product complex of the gas-phase protolysis Hf(N(CH3)2)4 + CH3CH(CH3)OH → Hf(CH3CH(CH3)O)(N(CH3)2)3 + HN(CH3)2, singlet spin state; ωB97M-V//ωB97X-D3(BJ) (remark: not checked against measurements); enthalpy relative to the separated reactants at 298 K -147.7 kJ/mol
the product complex of the gas-phase ligand exchange RuCl4 + AlI3 → RuCl3I + AlClI2, singlet; ωB97M-V//ωB97X-D3(BJ) (remark: not checked against measurements; a ground state's spin is unsure; spin-contaminated); enthalpy relative to the separated reactants at 298 K -124.7 kJ/mol
the reactant complex of the gas-phase insertion SiH2Cl2 + GeH2 → GeH3SiHCl2, singlet; ωB97M-V//ωB97X-D3(BJ) (remark: not checked against measurements); enthalpy relative to the separated reactants at 298 K -34.0 kJ/mol
reactant complex (RC) for the ligand-exchange reaction SnHCl$_3$ + BH$_3$ → SnH$_2$Cl$_2$ + BH$_2$Cl in the gas phase, singlet spin state; PBE0-D3(BJ)//ωB97X-D3(BJ) (remark: not checked against measurements); enthalpy relative to the separated reactants at 298 K -63.0 kJ/mol
an intermediate of the gas-phase ligand exchange TaH2Br3 + AlH3 → TaH3Br2 + AlH2Br, singlet, with both the old and the new bonds; PBE0-D3(BJ)//ωB97X-D3(BJ) (remark: not checked against measurements); enthalpy relative to the separated reactants at 298 K -136.9 kJ/mol
reactant complex of the gas-phase protolysis SiH3N(CH3)2 + CH3C(O)OH → SiH2(N(CH3)2)(OC(CH3)(O)) + H2, singlet spin state; r2SCAN-D4//ωB97X-D3(BJ) (remark: not checked against measurements); enthalpy relative to the separated reactants at 298 K -40.7 kJ/mol
reactant complex (RC) for the ligand-exchange reaction WO(CH$_3$)Cl$_3$ + Al(CH$_3$)$_3$ → WO(CH$_3$)$_2$Cl$_2$ + Al(CH$_3$)$_2$Cl in the gas phase, singlet spin state; PW6B95-D3(BJ)//ωB97X-D3(BJ) (ωB97X-V for some structures) (remark: not checked against measurements); enthalpy relative to the separated reactants at 298 K -44.7 kJ/mol
reactant complex of the gas-phase protolysis Ti(N(CH3)2)2Cl2 + N2H4 → Ti(N(CH3)2)(NH2NH)Cl2 + HN(CH3)2, singlet spin state; ωB97M-V//ωB97X-D3(BJ) (remark: not checked against measurements); enthalpy relative to the separated reactants at 298 K -62.2 kJ/mol
reactant complex of the gas-phase protolysis NbH3Cp2 + HCl → NbH2Cp2Cl + H2, singlet spin state; ωB97M-V//ωB97X-D3(BJ) (remark: not checked against measurements); enthalpy relative to the separated reactants at 298 K -27.0 kJ/mol
product complex of the gas-phase abstraction Cu(P(CH3)3)Cp + O → Cu(P(CH2)(CH3)2)Cp + OH, triplet multiplicity; r2SCAN-D4//ωB97X-D3(BJ) (remark: not checked against measurements); enthalpy relative to the separated reactants at 298 K -211.0 kJ/mol
reactant complex of the gas-phase abstraction Ru(CH3)Cp(CO)2 + Cl → Ru(CH2)Cp(CO)2 + HCl, spin doublet; ωB97M-V//ωB97X-D3(BJ) (remark: not checked against measurements); enthalpy relative to the separated reactants at 298 K -76.9 kJ/mol
reactant complex of the gas-phase abstraction Ru(acac)2(CO)2 + CH3 → Ru(CH3C(O)CHC(CH2)O)(acac)(CO)2 + CH4, doublet; acac: acetylacetonate; ωB97M-V//ωB97X-D3(BJ) (remark: not checked against measurements); enthalpy relative to the separated reactants at 298 K -7.3 kJ/mol
pre-abstraction complex for InF$_3$ + GeH$_3$ → InF$_2$ + GeH$_3$F (gas phase), spin doublet; ωB97M-V//ωB97X-D3(BJ) (remark: not checked against measurements); enthalpy relative to the separated reactants at 298 K -45.6 kJ/mol
reactant complex (RC) for the ligand-exchange reaction InH$_2$(CH$_3$) + BH$_3$ → InH$_3$ + BH$_2$CH$_3$ in the gas phase, singlet spin state; ωB97M-V//ωB97X-D3(BJ) (remark: not checked against measurements); enthalpy relative to the separated reactants at 298 K -134.9 kJ/mol
precursor complex for gas-phase formation of MoO(HCOO)(OH)Cl$_2$ by addition of MoO$_2$Cl$_2$ and HCOOH, singlet spin state; PBE0-D3(BJ)//ωB97X-D3(BJ) (remark: not checked against measurements); enthalpy relative to the separated reactants at 298 K -45.2 kJ/mol
the reactant complex of the gas-phase abstraction Ru(cymene)(tmm) + F → Ru(cyclo[C(C(CH3)2)CHCHC(CH3)CHCH])(tmm) + HF, doublet; cymene: p-cymene, tmm: trimethylenemethane; PW6B95-D3(BJ)//ωB97X-D3(BJ) (remark: not checked against measurements); enthalpy relative to the separated reactants at 298 K -220.5 kJ/mol
reactant complex of the gas-phase abstraction Ru(cymene)(tmm) + CH3 → Ru(cyclo[C(CH(CH2)(CH3))CHCHC(CH3)CHCH])(tmm) + CH4, doublet; cymene: p-cymene, tmm: trimethylenemethane; r2SCAN-D4//ωB97X-D3(BJ) (remark: not checked against measurements); enthalpy relative to the separated reactants at 298 K -3.3 kJ/mol
reactant-side complex in the gas-phase protolytic ligand exchange SnCl$_4$ + HN(CH$_3$)$_2$ → Sn(N(CH$_3$)$_2$)Cl$_3$ + HCl, singlet spin state; PW6B95-D3(BJ)//ωB97X-D3(BJ) (remark: not checked against measurements); enthalpy relative to the separated reactants at 298 K -75.4 kJ/mol
an intermediate of the gas-phase silylation IrCl3 + SiH2Cl2 → Ir(SiHCl2)Cl2 + HCl, triplet, whose only reacting bonds are the old Ir-Cl and the new Ir-Si; PW6B95-D3(BJ)//ωB97X-D3(BJ) (remark: not checked against measurements; strong spin-orbit coupling is left out); enthalpy relative to the separated reactants at 298 K -93.6 kJ/mol
reactant complex of the gas-phase reaction Ru(C2H5)Cp(CO)2 + C6H5OH → Ru(OC6H5)Cp(CO)2 + C2H6, singlet; second reactant: a molecular model of a phenolic hydroxyl; surface modeled: an oxidised carbon mask, or a resist; r2SCAN-D4//ωB97X-D3(BJ) (remark: not checked against measurements); enthalpy relative to the separated reactants at 298 K -22.4 kJ/mol
intermediate of the gas-phase ligand exchange Ta((CH3)3CN)(N(CH3)2)3 + SiH2Cl2 → Ta((CH3)3CN)(N(CH3)2)2Cl + SiH2ClN(CH3)2, S = 0, new bonds formed and old bonds not yet broken; PW6B95-D3(BJ)//ωB97X-D3(BJ) (remark: not checked against measurements); enthalpy relative to the separated reactants at 298 K -44.3 kJ/mol
reactant complex of the gas-phase abstraction Ta(N(CH$_3$)$_2$)5 + CH$_3$ → Ta(CH$_3$NCH$_2$)(N(CH$_3$)$_2$)4 + CH$_4$, spin doublet; PBE0-D3(BJ)//ωB97X-D3(BJ) (remark: not checked against measurements); enthalpy relative to the separated reactants at 298 K -2.6 kJ/mol
product complex of the gas-phase protolysis Sc(MeCp)3 + HI → Sc(MeCp)2I + MeCpH, singlet; MeCpH: 1-methylcyclopentadiene; ωB97M-V//ωB97X-D3(BJ) (remark: not checked against measurements); enthalpy relative to the separated reactants at 298 K -148.0 kJ/mol
pre-abstraction complex for CoCl$_2$ + SiCl$_3$ → CoCl + SiCl$_4$ (gas phase), triplet multiplicity; ωB97M-V//ωB97X-D3(BJ) (remark: not checked against measurements); enthalpy relative to the separated reactants at 298 K -111.4 kJ/mol
product complex of the gas-phase silylation Ni(CH2CHCH2)Cp + Si2Cl6 → Ni(SiCl3)Cp + SiCl3CH2CHCH2, singlet spin state; ωB97M-V//ωB97X-D3(BJ) (remark: not checked against measurements); enthalpy relative to the separated reactants at 298 K -126.9 kJ/mol
the reactant complex of the gas-phase protolysis AlH(CH3)2 + HN(CH3)2 → Al(N(CH3)2)(CH3)2 + H2, singlet; PBE0-D3(BJ)//ωB97X-D3(BJ) (remark: not checked against measurements); enthalpy relative to the separated reactants at 298 K -121.3 kJ/mol
reactant complex (RC) for the ligand-exchange reaction WH$_3$F$_3$ + BH$_3$ → WH$_4$F$_2$ + BH$_2$F in the gas phase, singlet spin state; PBE0-D3(BJ)//ωB97X-D3(BJ) (remark: not checked against measurements); enthalpy relative to the separated reactants at 298 K -111.7 kJ/mol
the product complex of the gas-phase abstraction Al(CH3CH(CH3)O)(CH3)2 + O → Al(CH3C(CH3)O)(CH3)2 + OH, triplet; r2SCAN-D4//ωB97X-D3(BJ) (remark: not checked against measurements); enthalpy relative to the separated reactants at 298 K -305.3 kJ/mol
product complex of the gas-phase ligand exchange SnCl2 + Al(N(CH3)2)3 → Sn(N(CH3)2)Cl + Al(N(CH3)2)2Cl, singlet spin state; PBE0-D3(BJ)//ωB97X-D3(BJ) (remark: not checked against measurements); enthalpy relative to the separated reactants at 298 K -219.8 kJ/mol
complex between the products SiH$_3$OOH and HN(CH$_3$)$_2$ of the gas-phase SiH$_3$N(CH$_3$)$_2$ + H$_2$O$_2$ protolysis, singlet spin state; PW6B95-D3(BJ)//ωB97X-D3(BJ) (remark: not checked against measurements); enthalpy relative to the separated reactants at 298 K -71.0 kJ/mol
reactant complex of the gas-phase protolysis ScCp2Cl + CH3OH → Sc(CH3O)Cp2 + HCl, singlet spin state; r2SCAN-D4//ωB97X-D3(BJ) (remark: not checked against measurements); enthalpy relative to the separated reactants at 298 K -79.3 kJ/mol
an intermediate of the gas-phase ligand exchange AlH(CH3)2 + Al(N(CH3)2)3 → AlH(N(CH3)2)(CH3) + Al(N(CH3)2)2(CH3), singlet, with both the old and the new bonds; PW6B95-D3(BJ)//ωB97X-D3(BJ) (remark: not checked against measurements); enthalpy relative to the separated reactants at 298 K -149.6 kJ/mol